rhombohedral BaPb2C2O6F2 in R-3m, Cu-for-Pb substitution, 1/8 substitution by r2SCAN+rVV10 (remark: doubtful: it includes the strain energy of another functional's geometry) → substitution energy 2.99 eV
tetragonal CrPd4(001) in I4/m, 5.8-Å-thick slab by DFT-HSE06 (remark: not the ground state) → net magnetization 0.73 μB/atom
orthorhombic Cs2AgAs in Cmcm, neutral interstitial Cu, 32 atoms per supercell, pure elements as reference by DFT-r2SCAN (remark: doubtful) → defect formation enthalpy ΔH_f 1.87 eV
triclinic In6N2PAs3 in P1, neutral P-on-N antisite (site 2 of 2), 24 atoms per supercell, pure elements as reference by PBEsol+D3(BJ) (remark: doubtful: it includes the strain energy of another functional's geometry) → defect formation enthalpy ΔH_f -0.72 eV
tetragonal Sr2NiO3Cl(100) in P4/nmm, 9.5-Å-thick slab by DFT (LDA) → electronic density of states near the Fermi level (within about 0.2 eV) 0.373 states/eV per atom, spin polarization near the Fermi level 2.62 %, maximum site-projected spin moment 0.785 μ_B
tetragonal HfRuPtSi2(100) in I-4m2, 3.9-Å-thick slab by DFT (LDA) (remark: doubtful: it includes the strain energy of another functional's geometry) → E_surf 2.09 J/m²
cubic Mg2Sc6CO in Fm-3m by DFT-r2SCAN → electronic density of states near the Fermi level (within about 0.4 eV) 0.786 states/eV per atom
WRu2Ga in P4/mmm by r2SCAN+SOC → formation energy from the elements -0.20 eV atom⁻¹